Relaxed structures from a DFT study of these cases:
- the reaction Zr(acnac)2* + F* + Hacnac(g) → Zr(acnac)3* + HF(g) (acnac = 4-iminopent-2-en-2-olate) at a top Zr atom (originally bonded to 6 F; already out on the surface, 6.4 Å from its lattice site) on fluorinated monoclinic ZrO2(-111), with 18.0 F per nm²
- the reaction Zr(acnac)3* + F* → Zr vacancy + ZrF(acnac)3(g) (acnac = 4-iminopent-2-en-2-olate) at a top Zr atom (originally bonded to 6 F; already out on the surface, 6.4 Å from its lattice site) on fluorinated monoclinic ZrO2(-111), with 18.0 F per nm²
- the reaction Zr* + 4 F* → Zr vacancy + ZrF4(g) at a top Zr atom (originally bonded to 6 F; already out on the surface, 6.4 Å from its lattice site) on fluorinated monoclinic ZrO2(-111), with 18.0 F per nm²
- the reaction Zr* + 4 F* + 3 Hacnac(g) → Zr vacancy + ZrF(acnac)3(g) + 3 HF(g) (acnac = 4-iminopent-2-en-2-olate) at a top Zr atom (originally bonded to 6 F; already out on the surface, 6.4 Å from its lattice site) on fluorinated monoclinic ZrO2(-111), with 18.0 F per nm²
- a top Zr atom (originally bonded to 6 F; already out on the surface, 6.4 Å from its lattice site) carrying 2 acnac (the surface has 2 F fewer; acnac = 4-iminopent-2-en-2-olate) on fluorinated monoclinic ZrO2(-111), with 18.0 F per nm²
- a top Zr atom (originally bonded to 6 F; already out on the surface, 6.4 Å from its lattice site) carrying 3 acnac (the surface has 3 F fewer; acnac = 4-iminopent-2-en-2-olate) on fluorinated monoclinic ZrO2(-111), with 18.0 F per nm²

They can include metastable forms and reference structures, such as a clean host or a free molecule. Learned potentials proposed many of the starting structures, and made any amorphous part.

A slab (C15F45H24N3O51Zr36), relaxed in r2SCAN+rVV10 with the first 48 atoms held:
174
Lattice="11.9703 0 0 -4.9808 11.1149 0 0 0 30" pbc="T T F"
F 9.416 1.998 6.005
F 3.769 5.708 6.004
F -1.879 9.416 6
F 6.556 1.361 6.582
F 0.907 5.067 6.582
F 7.224 8.771 6.582
F 2.499 2.951 6.812
F 8.819 6.657 6.812
F 3.168 10.36 6.813
F -0.054 2.424 6.918
F 6.268 6.127 6.92
F 0.618 9.832 6.919
F 1.662 0.015 7.116
F 7.983 3.722 7.116
F 2.332 7.427 7.116
F 10.669 0.321 7.457
F 5.018 4.027 7.457
F -0.633 7.733 7.457
Zr 9.733 2.516 7.792
Zr 4.082 6.221 7.793
Zr -1.568 9.925 7.79
O 4.276 0.652 7.855
O -1.375 4.358 7.854
O 4.945 8.062 7.856
Zr 6.382 0.217 8.083
Zr 0.73 3.923 8.081
Zr 7.05 7.628 8.082
Zr 3.832 2.529 8.253
Zr -1.818 6.235 8.253
Zr 4.502 9.94 8.254
F 8.421 0.907 8.529
F 2.77 4.612 8.528
F -2.88 8.319 8.529
Zr 0.496 0.382 8.725
Zr 6.815 4.087 8.724
Zr 1.165 7.793 8.724
F 1.828 2.098 8.913
F 8.149 5.802 8.914
F 2.499 9.507 8.915
O 5.924 2.207 8.965
O 0.273 5.912 8.964
O 6.593 9.617 8.966
O -0.662 2.122 9.224
O 5.658 5.827 9.225
O 0.008 9.533 9.225
O 8.57 3.279 9.473
O 2.92 6.984 9.473
O -2.73 10.69 9.473
O 3.858 2.99 10.185
O -1.816 6.663 10.214
O 4.536 10.38 10.203
O 6.677 0.239 10.529
O 1.001 3.953 10.515
O 7.35 7.631 10.61
O 0.227 0.297 10.83
O 6.549 4.007 10.83
O 0.901 7.713 10.831
Zr 5.562 2.012 11.132
Zr -0.134 5.751 11.147
O 4.236 0.46 11.209
Zr 6.237 9.439 11.178
Zr -0.272 2.365 11.278
O -1.404 4.152 11.306
O 4.922 7.86 11.288
Zr 0.379 9.785 11.328
Zr 6.065 6.061 11.418
Zr 8.6 3.561 11.495
Zr 2.987 7.263 11.492
Zr -2.685 10.985 11.549
O 9.759 1.754 11.61
O -1.57 9.154 11.601
Zr 2.78 3.827 11.748
O 4.086 5.437 11.663
Zr 8.478 0.169 11.769
Zr -2.849 7.56 11.851
O 2.471 9.306 12.035
O 1.717 1.929 12.071
O 8.112 5.56 12.148
O 7.352 1.984 12.337
O 1.67 5.698 12.347
O -3.954 9.418 12.408
O 4.413 2.813 12.641
O -1.145 6.568 12.723
O 5.19 10.302 12.713
F -0.201 2.767 13.377
O 0.497 10.263 13.356
O 6.118 6.511 13.465
F 8.935 3.698 13.629
O 2.714 0.156 13.661
O 3.285 7.454 13.681
O 8.125 0.036 13.894
O 2.446 3.766 13.927
O -3.231 7.428 13.967
O 6.428 3.899 14.056
F 0.789 7.649 14.059
Zr 2.182 9.309 14.101
Zr 1.434 1.795 14.297
Zr 7.76 5.433 14.317
O 0.209 0.166 14.413
Zr 2.126 5.797 14.437
Zr 7.583 2.086 14.634
Zr 4.572 3.389 14.598
Zr -3.51 9.511 14.649
O 5.642 1.49 14.742
F 6.28 8.885 14.689
F 9.787 1.736 14.793
Zr -1.22 7.083 14.779
O -1.461 9.075 14.758
Zr 5.225 10.893 14.767
F 0.206 5.375 14.941
O 4.073 5.355 15.063
Zr 4.954 7.185 15.124
Zr -0.641 10.991 15.066
F 3.276 1.888 15.439
F 3.925 9.222 15.351
F -2.442 5.566 15.452
F 1.056 9.789 15.725
F 7.961 3.653 15.916
F 6.711 6.183 15.885
F 0.757 2.519 15.953
F 2.314 7.037 16.004
F -2.594 10.875 16.052
F 7.799 0.989 16.275
F -3.778 8.619 16.339
F -0.617 7.325 16.606
F 5.613 10.761 16.648
F 5.003 3.303 16.659
F 4.93 7.523 17.001
H 6.001 0.512 17.147
N 5.009 0.395 17.361
H 0.187 4.517 17.541
H 1.741 2.999 17.782
H 7.095 2.967 17.777
H 0.948 8.578 17.841
H 0.584 6.197 17.945
N 2.518 3.566 18.113
H 1.998 9.975 18.124
C -0.118 10.396 18.146
H -4.452 10.627 18.179
H 9.183 2.747 18.265
C 0.699 5.162 18.256
C 2.139 4.79 18.411
C 1.058 9.505 18.41
Zr 4.374 2.395 18.488
N 6.648 2.44 18.524
O 2.662 1.06 18.582
H 9.357 1.042 18.671
C -1.344 10.042 18.681
C -2.441 10.916 18.739
C 3.033 5.756 18.92
C 8.984 2.003 19.036
H 2.701 6.782 18.975
C -3.81 10.413 19.038
H -1.462 9.036 19.063
H 0.206 5.053 19.227
H 6.1 6.519 19.213
H -3.827 9.341 19.218
C 7.516 1.887 19.319
O 4.742 4.225 19.411
C 4.294 5.44 19.371
H 1.089 9.245 19.469
H 9.539 2.25 19.942
C 5.235 6.482 19.879
H 4.778 7.469 19.899
H -4.223 10.955 19.891
O 4.801 1.497 20.268
C 7.122 1.13 20.465
C 5.828 0.99 20.892
H 5.591 6.205 20.873
H 7.904 0.673 21.056
H -0.172 10.516 21.854
C 5.479 0.222 22.125
H 1.378 10.939 22.626
H 4.927 0.866 22.813

A slab (C15F45H24N3O51Zr36), relaxed in r2SCAN+rVV10 with the first 48 atoms held:
174
Lattice="11.9703 0 0 -4.9808 11.1149 0 0 0 30" pbc="T T F"
F 9.416 1.998 6.005
F 3.769 5.708 6.004
F -1.879 9.416 6
F 6.556 1.361 6.582
F 0.907 5.067 6.582
F 7.224 8.771 6.582
F 2.499 2.951 6.812
F 8.819 6.657 6.812
F 3.168 10.36 6.813
F -0.054 2.424 6.918
F 6.268 6.127 6.92
F 0.618 9.832 6.919
F 1.662 0.015 7.116
F 7.983 3.722 7.116
F 2.332 7.427 7.116
F 10.669 0.321 7.457
F 5.018 4.027 7.457
F -0.633 7.733 7.457
Zr 9.733 2.516 7.792
Zr 4.082 6.221 7.793
Zr -1.568 9.925 7.79
O 4.276 0.652 7.855
O -1.375 4.358 7.854
O 4.945 8.062 7.856
Zr 6.382 0.217 8.083
Zr 0.73 3.923 8.081
Zr 7.05 7.628 8.082
Zr 3.832 2.529 8.253
Zr -1.818 6.235 8.253
Zr 4.502 9.94 8.254
F 8.421 0.907 8.529
F 2.77 4.612 8.528
F -2.88 8.319 8.529
Zr 0.496 0.382 8.725
Zr 6.815 4.087 8.724
Zr 1.165 7.793 8.724
F 1.828 2.098 8.913
F 8.149 5.802 8.914
F 2.499 9.507 8.915
O 5.924 2.207 8.965
O 0.273 5.912 8.964
O 6.593 9.617 8.966
O -0.662 2.122 9.224
O 5.658 5.827 9.225
O 0.008 9.533 9.225
O 8.57 3.279 9.473
O 2.92 6.984 9.473
O -2.73 10.69 9.473
O 3.858 2.989 10.185
O -1.816 6.663 10.214
O 4.536 10.38 10.203
O 6.678 0.239 10.529
O 1.001 3.953 10.516
O 7.35 7.63 10.61
O 0.227 0.297 10.83
O 6.549 4.007 10.829
O 0.901 7.713 10.832
Zr 5.561 2.012 11.132
Zr -0.134 5.751 11.147
O 4.236 0.46 11.209
Zr 6.237 9.44 11.177
Zr -0.272 2.365 11.278
O -1.404 4.151 11.307
O 4.923 7.86 11.287
Zr 0.379 9.785 11.329
Zr 6.065 6.061 11.418
Zr 8.6 3.561 11.495
Zr 2.988 7.263 11.492
Zr -2.686 10.984 11.549
O 9.759 1.753 11.61
O -1.57 9.153 11.601
Zr 2.78 3.827 11.749
O 4.087 5.436 11.663
Zr 8.477 0.17 11.77
Zr -2.85 7.56 11.85
O 2.47 9.305 12.035
O 1.718 1.928 12.071
O 8.112 5.56 12.147
O 7.351 1.985 12.337
O 1.67 5.698 12.347
O -3.954 9.418 12.407
O 4.414 2.813 12.642
O -1.145 6.568 12.724
O 5.19 10.302 12.712
F -0.201 2.766 13.377
O 0.496 10.262 13.357
O 6.119 6.51 13.465
F 8.935 3.698 13.629
O 2.714 0.154 13.661
O 3.286 7.453 13.679
O 8.125 0.036 13.895
O 2.447 3.767 13.926
O -3.231 7.428 13.967
O 6.428 3.899 14.059
F 0.789 7.649 14.059
Zr 2.182 9.307 14.103
Zr 1.434 1.793 14.297
Zr 7.761 5.432 14.318
O 0.209 0.167 14.412
Zr 2.126 5.797 14.437
Zr 7.583 2.086 14.638
Zr 4.571 3.389 14.598
Zr -3.51 9.51 14.65
O 5.642 1.49 14.744
F 6.28 8.885 14.687
F 9.786 1.736 14.796
Zr -1.22 7.082 14.779
O -1.461 9.075 14.764
Zr 5.225 10.893 14.765
F 0.207 5.373 14.935
O 4.073 5.354 15.065
Zr 4.955 7.185 15.123
Zr -0.641 10.991 15.064
F 3.926 9.221 15.349
F 3.275 1.887 15.438
F -2.442 5.566 15.453
F 1.058 9.792 15.725
F 7.962 3.652 15.918
F 6.711 6.181 15.885
F 0.756 2.522 15.951
F 2.318 7.042 16.002
F -2.6 10.877 16.05
F 7.795 0.991 16.278
F -3.78 8.619 16.339
F -0.611 7.316 16.603
F 5.612 10.76 16.646
F 4.999 3.302 16.663
F 4.935 7.527 16.998
H 5.993 0.505 17.151
N 5 0.39 17.364
H 0.197 4.563 17.523
H 1.732 3.004 17.805
H 7.095 2.955 17.785
H 0.936 8.577 17.824
H 0.585 6.222 18.014
N 2.513 3.57 18.127
H 1.983 9.968 18.139
C -0.132 10.391 18.147
H -4.462 10.626 18.173
H 9.181 2.72 18.275
C 0.702 5.174 18.273
C 2.142 4.798 18.421
C 1.04 9.494 18.409
Zr 4.369 2.394 18.489
N 6.644 2.429 18.529
O 2.653 1.063 18.58
H 9.341 1.01 18.667
C -1.36 10.042 18.682
C -2.453 10.92 18.738
C 3.043 5.761 18.92
C 8.976 1.972 19.04
H 2.714 6.789 18.974
C -3.824 10.422 19.038
H -1.482 9.037 19.065
H 0.202 5.01 19.233
H 6.129 6.49 19.209
H -3.844 9.352 19.231
C 7.507 1.866 19.323
O 4.748 4.225 19.408
C 4.306 5.441 19.365
H 1.061 9.217 19.464
H 9.533 2.207 19.948
C 5.254 6.481 19.864
H 4.811 7.474 19.859
H -4.241 10.977 19.881
O 4.789 1.495 20.269
C 7.107 1.108 20.465
C 5.812 0.978 20.893
H 5.594 6.219 20.868
H 7.885 0.642 21.054
H -0.207 10.514 21.854
C 5.456 0.21 22.124
H 1.352 10.914 22.62
H 4.917 0.86 22.816

A slab (C15F45H24N3O51Zr36), relaxed in r2SCAN+rVV10 with the first 48 atoms held:
174
Lattice="11.9703 0 0 -4.9808 11.1149 0 0 0 30" pbc="T T F"
F 9.416 1.998 6.005
F 3.769 5.708 6.004
F -1.879 9.416 6
F 6.556 1.361 6.582
F 0.907 5.067 6.582
F 7.224 8.771 6.582
F 2.499 2.951 6.812
F 8.819 6.657 6.812
F 3.168 10.36 6.813
F -0.054 2.424 6.918
F 6.268 6.127 6.92
F 0.618 9.832 6.919
F 1.662 0.015 7.116
F 7.983 3.722 7.116
F 2.332 7.427 7.116
F 10.669 0.321 7.457
F 5.018 4.027 7.457
F -0.633 7.733 7.457
Zr 9.733 2.516 7.792
Zr 4.082 6.221 7.793
Zr -1.568 9.925 7.79
O 4.276 0.652 7.855
O -1.375 4.358 7.854
O 4.945 8.062 7.856
Zr 6.382 0.217 8.083
Zr 0.73 3.923 8.081
Zr 7.05 7.628 8.082
Zr 3.832 2.529 8.253
Zr -1.818 6.235 8.253
Zr 4.502 9.94 8.254
F 8.421 0.907 8.529
F 2.77 4.612 8.528
F -2.88 8.319 8.529
Zr 0.496 0.382 8.725
Zr 6.815 4.087 8.724
Zr 1.165 7.793 8.724
F 1.828 2.098 8.913
F 8.149 5.802 8.914
F 2.499 9.507 8.915
O 5.924 2.207 8.965
O 0.273 5.912 8.964
O 6.593 9.617 8.966
O -0.662 2.122 9.224
O 5.658 5.827 9.225
O 0.008 9.533 9.225
O 8.57 3.279 9.473
O 2.92 6.984 9.473
O -2.73 10.69 9.473
O 3.832 2.959 10.215
O -1.798 6.657 10.206
O 4.532 10.408 10.189
O 6.656 0.233 10.519
O 7.33 7.651 10.523
O 1.019 3.939 10.559
O 0.224 0.302 10.827
O 6.549 4.012 10.837
O 0.903 7.707 10.849
Zr 5.529 2.048 11.15
Zr 6.221 9.421 11.117
Zr -0.096 5.733 11.172
O 4.902 7.875 11.249
O 4.251 0.459 11.297
Zr -0.253 2.359 11.302
O -1.388 4.152 11.325
Zr 6.026 6.076 11.329
Zr 0.386 9.78 11.339
Zr 8.623 3.569 11.544
Zr 2.958 7.235 11.526
Zr -2.686 10.989 11.525
O 4.058 5.438 11.569
O -1.568 9.154 11.577
Zr 8.433 0.166 11.735
O 9.758 1.739 11.66
Zr 2.807 3.837 11.85
Zr -2.837 7.563 11.769
O 8.084 5.627 12.047
O 1.769 1.898 12.103
O 2.457 9.333 12.06
O 7.311 1.966 12.319
O -3.97 9.385 12.333
O 1.662 5.675 12.407
O 4.533 2.913 12.738
O -1.162 6.628 12.71
O 5.121 10.269 12.662
F -0.174 2.724 13.385
O 5.998 6.401 13.39
O 0.469 10.096 13.431
O 3.311 7.471 13.627
O -2.276 11.079 13.631
O 8.788 3.733 13.657
O -3.26 7.441 13.925
O 8.133 0.081 13.951
O 2.447 3.73 14.002
O 0.175 0.146 14.122
Zr 7.715 5.471 14.136
Zr 2.206 9.241 14.155
Zr 1.474 1.724 14.322
F 0.788 7.582 14.298
F 6.276 8.796 14.446
Zr 7.773 2.171 14.498
Zr -3.561 9.509 14.487
O 6.506 3.841 14.572
F -0.025 5.255 14.623
Zr 5.273 10.863 14.591
F 5.72 1.365 14.701
Zr 2.011 5.718 14.69
Zr 4.55 3.441 14.835
Zr -1.296 6.96 14.782
F 9.845 1.685 14.963
O -1.566 8.984 15.012
O 4.094 5.392 15.093
Zr 4.9 7.202 15.105
Zr -0.684 10.807 15.102
F 3.387 1.724 15.288
F 4.026 9.289 15.323
F 9.298 5.589 15.55
F 6.674 6.253 15.767
F 1.215 9.9 15.808
F 0.681 2.343 15.935
F 2.705 7.369 15.899
F -2.987 10.992 15.905
F 7.902 8.753 16.332
F 7.713 2.031 16.417
F 1.787 4.944 16.427
F 5.97 10.387 16.427
F -0.587 6.983 16.594
F 4.861 3.218 16.726
F -0.641 11.024 17.02
O 5.192 7.759 17.192
H 7.113 3.93 17.83
H -2.293 9.843 17.912
H -0.419 3.34 17.978
H 2.716 6.363 17.981
H 8.665 6.845 17.975
H 2.539 10.411 18.031
C 4.777 6.935 18.193
N 7.697 7.015 18.236
Zr 6.872 9.203 18.214
H 8.702 4.621 18.267
N 0.312 0.269 18.497
H 1.283 0.558 18.523
C 7.643 4.588 18.525
C 7.031 5.949 18.507
H 2.982 8.034 18.471
C 10.055 1.156 18.615
C -0.506 1.293 18.59
H 9.459 2.057 18.579
H 1.12 2.712 18.553
C 3.341 7.014 18.595
N -2.865 9.391 18.625
C 0.044 2.683 18.715
H 7.448 0.868 18.832
C 5.622 6.068 18.803
C 4.42 11.069 18.774
H -0.309 8.1 18.889
O 5.038 9.936 18.873
C 2.929 10.999 18.868
H -0.313 9.851 18.998
H 7.53 4.142 19.518
H 5.19 5.363 19.503
C -0.645 8.943 19.502
H 3.236 6.71 19.636
C -2.143 8.9 19.596
H -0.186 3.079 19.708
H 2.643 10.478 19.785
O 6.997 8.776 20.222
H -0.178 8.866 20.482
C -2.726 8.281 20.738
C 7.896 8.257 21
H -2.057 7.86 21.476
H 6.651 6.844 21.974
C 7.35 7.639 22.248
H 6.776 8.385 22.801
H 8.132 7.233 22.885

A slab (C15F45H24N3O51Zr36), relaxed in r2SCAN+rVV10 with the first 48 atoms held:
174
Lattice="11.9703 0 0 -4.9808 11.1149 0 0 0 30" pbc="T T F"
F 9.416 1.998 6.005
F 3.769 5.708 6.004
F -1.879 9.416 6
F 6.556 1.361 6.582
F 0.907 5.067 6.582
F 7.224 8.771 6.582
F 2.499 2.951 6.812
F 8.819 6.657 6.812
F 3.168 10.36 6.813
F -0.054 2.424 6.918
F 6.268 6.127 6.92
F 0.618 9.832 6.919
F 1.662 0.015 7.116
F 7.983 3.722 7.116
F 2.332 7.427 7.116
F 10.669 0.321 7.457
F 5.018 4.027 7.457
F -0.633 7.733 7.457
Zr 9.733 2.516 7.792
Zr 4.082 6.221 7.793
Zr -1.568 9.925 7.79
O 4.276 0.652 7.855
O -1.375 4.358 7.854
O 4.945 8.062 7.856
Zr 6.382 0.217 8.083
Zr 0.73 3.923 8.081
Zr 7.05 7.628 8.082
Zr 3.832 2.529 8.253
Zr -1.818 6.235 8.253
Zr 4.502 9.94 8.254
F 8.421 0.907 8.529
F 2.77 4.612 8.528
F -2.88 8.319 8.529
Zr 0.496 0.382 8.725
Zr 6.815 4.087 8.724
Zr 1.165 7.793 8.724
F 1.828 2.098 8.913
F 8.149 5.802 8.914
F 2.499 9.507 8.915
O 5.924 2.207 8.965
O 0.273 5.912 8.964
O 6.593 9.617 8.966
O -0.662 2.122 9.224
O 5.658 5.827 9.225
O 0.008 9.533 9.225
O 8.57 3.279 9.473
O 2.92 6.984 9.473
O -2.73 10.69 9.473
O 3.852 2.985 10.178
O -1.817 6.661 10.216
O 4.535 10.382 10.205
O 6.673 0.229 10.53
O 0.997 3.949 10.511
O 7.349 7.635 10.614
O 0.226 0.295 10.832
O 6.552 4.011 10.825
O 0.906 7.718 10.834
Zr 5.557 2.013 11.123
O 4.24 0.459 11.231
Zr -0.135 5.754 11.151
Zr 6.236 9.438 11.18
Zr -0.27 2.361 11.288
O -1.395 4.149 11.318
O 4.922 7.862 11.288
Zr 0.38 9.781 11.332
Zr 6.065 6.059 11.422
Zr 8.604 3.564 11.486
Zr 2.989 7.261 11.493
O 9.762 1.745 11.61
O -1.577 9.156 11.6
Zr -2.689 10.986 11.551
Zr 2.77 3.833 11.74
O 4.084 5.442 11.655
Zr 8.478 0.164 11.772
Zr -2.849 7.564 11.857
O 2.48 9.311 12.05
O 1.716 1.927 12.083
O 8.125 5.567 12.144
O 7.361 1.975 12.306
O 1.668 5.697 12.345
O -3.962 9.425 12.419
O 4.404 2.846 12.605
O -1.131 6.59 12.728
O 5.17 10.296 12.719
F -0.227 2.691 13.407
O 0.471 10.168 13.377
O 6.119 6.522 13.462
F 8.975 3.664 13.585
O 2.722 0.141 13.662
O 3.279 7.435 13.688
O 8.107 0.06 13.944
O 2.446 3.753 13.92
O 6.443 3.901 13.921
O -3.216 7.444 13.977
F 0.804 7.633 14.124
Zr 2.175 9.3 14.112
Zr 1.453 1.78 14.328
Zr 7.775 5.427 14.306
O 0.187 0.174 14.433
Zr 2.127 5.774 14.448
O 5.598 1.438 14.51
Zr 7.517 2.134 14.567
Zr 4.586 3.382 14.559
F 6.277 8.894 14.715
Zr -3.514 9.511 14.667
Zr -1.199 7.08 14.795
Zr 5.221 10.896 14.764
F 0.204 5.329 14.879
O -1.46 9.08 14.89
F 9.652 1.718 14.984
O 4.092 5.326 15.069
Zr 4.952 7.171 15.118
Zr -0.638 11.013 15.071
F 3.928 9.201 15.339
F -2.411 5.558 15.417
F 3.33 1.921 15.467
F 7.995 3.759 15.764
F 1.121 9.858 15.777
F 6.726 6.198 15.87
F 0.819 2.568 15.965
F 2.35 6.971 16.032
F -2.693 10.965 16.007
F 7.321 1.272 16.396
F 5.557 3.198 16.39
F -3.799 8.646 16.371
F -0.564 7.146 16.624
F 5.432 10.771 16.676
H 10.412 3.338 16.915
F 4.908 7.484 17.005
N 4.784 0.289 17.432
H 0.447 10.615 17.469
H -1.29 8.997 17.641
C -1.6 3.611 17.972
H 8.19 0.062 18.062
H 1.273 3.335 18.068
H -1.012 4.515 18.121
Zr 6.235 2.117 18.213
C -1.281 11.074 18.218
O 8.219 2.727 18.335
O 4.085 2.837 18.38
C 8.945 3.797 18.366
H -1.167 2.776 18.527
C -1.503 9.625 18.507
H 6.917 7.3 18.577
N 7.415 0.221 18.7
C 2.812 0.882 18.717
C 2.995 2.282 18.671
C 8.435 5.026 18.712
H 9.091 5.886 18.72
H -2.52 9.432 18.842
N 6.19 4.239 18.926
H 4.035 9.328 18.857
C 1.839 3.176 18.991
C 7.067 5.215 18.993
H 1.89 0.511 19.143
H 5.243 4.554 19.113
H 2.619 8.343 19.216
H -0.807 9.323 19.297
H 2.191 4.14 19.355
C 6.63 6.601 19.365
H 5.551 6.665 19.498
C 3.21 9.199 19.558
C 2.331 10.413 19.612
H 1.159 2.718 19.708
O 5.675 1.595 20.134
H 7.132 6.911 20.285
H 3.6 8.952 20.546
C 1.378 10.518 20.664
C 5.626 0.543 20.892
H 1.295 9.699 21.365
H 3.692 0.83 21.705
C 4.71 0.666 22.067
H 4.987 1.546 22.652
H -0.249 10.898 22.702

A slab (C15F45H24N3O51Zr36), relaxed in r2SCAN+rVV10 with the first 48 atoms held:
174
Lattice="11.9703 0 0 -4.9808 11.1149 0 0 0 30" pbc="T T F"
F 9.416 1.998 6.005
F 3.769 5.708 6.004
F -1.879 9.416 6
F 6.556 1.361 6.582
F 0.907 5.067 6.582
F 7.224 8.771 6.582
F 2.499 2.951 6.812
F 8.819 6.657 6.812
F 3.168 10.36 6.813
F -0.054 2.424 6.918
F 6.268 6.127 6.92
F 0.618 9.832 6.919
F 1.662 0.015 7.116
F 7.983 3.722 7.116
F 2.332 7.427 7.116
F 10.669 0.321 7.457
F 5.018 4.027 7.457
F -0.633 7.733 7.457
Zr 9.733 2.516 7.792
Zr 4.082 6.221 7.793
Zr -1.568 9.925 7.79
O 4.276 0.652 7.855
O -1.375 4.358 7.854
O 4.945 8.062 7.856
Zr 6.382 0.217 8.083
Zr 0.73 3.923 8.081
Zr 7.05 7.628 8.082
Zr 3.832 2.529 8.253
Zr -1.818 6.235 8.253
Zr 4.502 9.94 8.254
F 8.421 0.907 8.529
F 2.77 4.612 8.528
F -2.88 8.319 8.529
Zr 0.496 0.382 8.725
Zr 6.815 4.087 8.724
Zr 1.165 7.793 8.724
F 1.828 2.098 8.913
F 8.149 5.802 8.914
F 2.499 9.507 8.915
O 5.924 2.207 8.965
O 0.273 5.912 8.964
O 6.593 9.617 8.966
O -0.662 2.122 9.224
O 5.658 5.827 9.225
O 0.008 9.533 9.225
O 8.57 3.279 9.473
O 2.92 6.984 9.473
O -2.73 10.69 9.473
O 3.851 2.983 10.181
O -1.817 6.66 10.217
O 4.537 10.384 10.203
O 6.672 0.232 10.531
O 0.999 3.95 10.514
O 7.349 7.635 10.612
O 0.226 0.296 10.832
O 6.552 4.012 10.824
O 0.905 7.714 10.835
Zr 5.555 2.015 11.126
O 4.24 0.46 11.235
Zr -0.134 5.753 11.152
Zr 6.235 9.437 11.177
Zr -0.269 2.361 11.29
O -1.395 4.15 11.316
O 4.922 7.861 11.284
Zr 0.378 9.78 11.332
Zr 6.065 6.059 11.421
Zr 8.605 3.567 11.485
Zr 2.989 7.258 11.493
O 9.763 1.747 11.612
O -1.58 9.156 11.599
Zr -2.69 10.986 11.552
Zr 2.771 3.83 11.748
O 4.084 5.44 11.654
Zr 8.477 0.166 11.766
Zr -2.848 7.563 11.856
O 2.482 9.31 12.039
O 1.717 1.927 12.086
O 8.122 5.569 12.142
O 7.362 1.98 12.307
O 1.669 5.693 12.353
O -3.966 9.424 12.418
O 4.408 2.85 12.615
O -1.129 6.59 12.732
O 5.166 10.293 12.714
F -0.22 2.697 13.41
O 0.468 10.155 13.374
O 6.121 6.529 13.463
F 8.977 3.675 13.58
O 2.715 0.137 13.662
O 3.28 7.429 13.681
O 8.106 0.06 13.932
O 2.448 3.749 13.931
O 6.443 3.903 13.925
O -3.216 7.444 13.974
F 0.808 7.627 14.132
Zr 2.176 9.295 14.1
Zr 1.452 1.776 14.338
Zr 7.776 5.429 14.307
O 0.172 0.178 14.431
O 5.599 1.428 14.504
Zr 2.13 5.77 14.451
Zr 7.512 2.134 14.557
Zr 4.592 3.375 14.575
F 6.271 8.905 14.724
Zr -3.523 9.515 14.658
Zr -1.198 7.085 14.8
Zr 5.209 10.899 14.755
F 0.208 5.33 14.895
O -1.468 9.083 14.896
F 9.648 1.726 14.963
O 4.096 5.32 15.077
Zr 4.95 7.167 15.12
Zr -0.644 11.005 15.078
F 3.926 9.202 15.33
F -2.415 5.569 15.428
F 3.335 1.914 15.472
F 8.013 3.747 15.758
F 1.141 9.855 15.766
F 6.715 6.179 15.87
F 0.82 2.563 15.975
F 2.384 6.983 16.028
F -2.728 10.981 15.996
F 7.334 1.218 16.379
F 5.607 3.154 16.39
F -3.8 8.639 16.358
F -0.557 7.161 16.624
F 5.332 10.842 16.687
H -1.401 3.783 16.904
F 4.943 7.535 16.997
N 4.734 0.181 17.399
H 0.392 10.505 17.44
H -1.888 9.033 17.653
H 3.049 10.866 17.88
C -1.47 3.69 17.991
H 9.038 1.77 18.08
H 1.364 3.361 18.1
Zr 6.251 1.983 18.205
N 8.408 2.525 18.339
O 4.103 2.734 18.317
H -0.979 2.755 18.264
C -1.294 10.99 18.254
C 9.055 3.673 18.374
H -0.939 4.534 18.428
C -1.521 9.543 18.545
N 7.349 0.006 18.592
C 3.026 2.212 18.681
C 8.428 4.885 18.714
H 9.019 5.789 18.734
H 3.929 9.057 18.741
C 2.837 0.809 18.785
H -0.58 9.06 18.822
H 5.575 6.422 18.882
H 2.413 8.177 18.854
C 1.903 3.137 19.025
O 6.311 3.918 18.978
C 7.089 4.944 19.039
H 1.954 0.452 19.298
H -2.247 9.403 19.344
H 2.298 4.068 19.428
C 3.041 8.92 19.359
C 6.445 6.209 19.503
H 7.131 7.054 19.456
C 2.266 10.195 19.509
H 1.193 2.684 19.716
O 5.703 1.418 20.105
H 3.326 8.508 20.326
H 6.097 6.076 20.531
C 1.403 10.342 20.625
C 5.678 0.379 20.879
H 1.338 9.527 21.332
H 3.787 0.696 21.775
C 4.819 0.526 22.093
H 5.129 1.41 22.653
H -0.119 10.765 22.737
